Calculations on an O atom (bonded to 2 Ga and 1 Zn; 2.90 Å from the defect) at an O vacancy (charge +2; the missing O was bonded to 2 Ga and 1 Zn; nearest metals Ga at 2.1 Å, Zn at 2.1 Å, Ga at 2.5 Å, Zn at 2.8 Å and Ga at 3.1 Å) in amorphous gallium zinc oxide with an atomic Ga:Zn ratio of 2:1 with r²SCAN (remark: such values missed their lab check; a learned potential made the glass; includes a lasting rearrangement of the glass) yield a quadrupole coupling C_Q of ¹⁷O of 4.18 MHz and a field-gradient asymmetry η of 0.48.

With HSE, we obtain for Ga on Si's site next to Se on Si's site in diamond cubic Si (space group Fd-3m) (charge 0, spin 1/2, about C3v symmetry, nucleus: Si with 4 Si at 2.35 to 2.36 Å, 3.86 Å from the atom with the most spin, mean of 3 alike) (remark: probably depends on the cell's size; the isotropic part lacks core polarization) an isotropic ²⁹Si hyperfine coupling a of -10.6 MHz and an axial ²⁹Si hyperfine coupling b (A∥ = a + 2b) of -0.66 MHz.

With r²SCAN+rVV10, we obtain for the reaction Si-O + HF → Si-F + H-O of one molecule with one Si-O bond in amorphous La2Si2O7 (at one 1.61 Å bond picked for a low transition state, with the attacked Si bonded to 4 O, and the leaving O to 1 Si and 2 La at angles of 121° and 125° to the bond, in the product) (remark: a learned potential made the glass; other bonds change too; the attacked bond doesn't fully break) a distance from the attacked Si to the leaving O of 1.72 Å, a distance from the attacked Si to the molecule's F of 1.91 Å, a distance from the molecule's F to the transferred H of 1.95 Å and a distance from the leaving O to the transferred H of 0.98 Å.

With r²SCAN+rVV10//rev-vdW-DF2, we obtain for CH3NCH2_ad → CH3NCH_ad + H_ad on the (010) facet of ScSi terminated by both Sc and Si (axis lengths c < a < b) (remark: the same calculation in rev-vdW-DF2 missed its lab check) an activation barrier from the adsorbed reactant of 0.80 eV and an energy of the transition state relative to the gas-phase reactant of -1.05 eV.

With r²SCAN+rVV10, we obtain for SiMe3(NHSiMe3) adsorbed on a free monolayer of WS2 (molecular adsorbate, areal density 0.72 nm⁻²) a shortest nonbonded distance from adsorbate H to surface S of 2.86 Å.

With r²SCAN+rVV10, we obtain for the band of the bend of OH bonded to Hf and Si (one mode per cell) at the reacting site after the step O-H* + HfI4 → O-HfI3* + HI on OH-terminated α-cristobalite SiO2(101) with 4.9 single Si-OH groups per nm² (cell area 1.6 nm²) (remark: such values missed their lab check in r2SCAN+rVV10; the product may have lower forms) a harmonic wavenumber of 1153 cm-1 and a harmonic wavenumber with D in place of H of 873 cm-1.

With HSE06 on r²SCAN geometries, we obtain for InAlP2:C (P-4m2, 12.5% of In sites, [C] = 1.4×10²¹ cm⁻³) (ordered (non-random) alloy, ordered array of neutral dopants, undoped-host r2SCAN cell, site point group Cs, SOC off) (remark: not checked against measurements; another form is close in energy, and other methods may prefer it) a share of the conduction band edge on C of 2.1 % and a spin splitting of the conduction band edge (minority minus majority) of -0.065 eV.

With DD-PBE0 on r²SCAN geometries, we obtain for an isolated Co atom dissolved in a-SiOC (9% C, no H) (q = +1, mean over supercells) (remark: not checked against measurements; the glass is a bond-switching model) a barrier to migrate 10 Å from its lowest site of 0.90 eV.

Calculations on a Cl atom (bonded to Ti, and to Ta of the surface; one of 4 alike) of intact adsorbed TiCl4 on structurally distorted (100)-oriented cubic TaN with a bare surface (areal coverage of 0.65 per square nanometer) with r²SCAN ΔSCF on r²SCAN+rVV10 geometries (remark: its lab check passed, but had no case like this; the thin slab distorts; the surface is metastable, as it has a lower form; the slab is probably too thin, so it may be 0.4 eV off) yield a core-level Cl 2p3/2 binding energy (from the Fermi level, calibrated to one measured line) of 199.44 eV.

With RPBE//rev-vdW-DF2, we obtain for the reaction Ru(cymene)(chd)* → Ru(cymene)* + chd* on Ru(10-15) precovered with 5.9 NH per nm² (1.69 nm² cell, chd: 1,3-cyclohexadiene, cymene: p-cymene) (remark: the layer rearranges into a higher form than its reference, and a lower one may exist; an adsorbate's ring lies on the surface, and has nearly left its metal; an adsorbed state may be short-lived; the search may have missed a lower arrangement of the layer; the reactant is unbound in this method, so this means little; the top lies below the separated reactants or products) an activation barrier from the adsorbed reactant of -0.22 eV.

Calculations on an H atom (neighbours Ga at 1.66 Å (which has 4 O), Ga at 2.15 Å (4 O); nearest O at 2.47 and 2.52 Å) at an O vacancy holding one H (charge 0; as H on metal; the missing O was bonded to 3 Ga; nearest metals Ga at 2.0 Å, Ga at 2.1 Å, Ga at 2.1 Å, Ga at 3.0 Å and Ga at 3.2 Å) in amorphous Ga2O3 with LAK on r²SCAN geometries (remark: a learned potential made the glass; this form is never the stable one in HSE06) yield a net s spin on the atom (in its PAW sphere) of 0.001 electrons.

With r²SCAN, we obtain for an Er substitutional on Hf in hafnon (HfSiO4) a Bader charge of the Er atom (defect charge -1) of 2.27 e.